| Crystal | Space group | Theory | Average nearest-neighbor distance at the 4-coordinate Sn site [Å] |
|---|---|---|---|
| Al2Sn2O7 | C2/c | DFT-r2SCAN | 1.988 |
| tin disulfide (SnS2) | P21/c | DFT-r2SCAN | 2.419 |
| BaAg2SnSSe3 | Cm | DFT-r2SCAN | 2.502 |
| tin(IV) fluoride (SnF4) | C2/c | r2SCAN+D3(BJ) | 2.015 |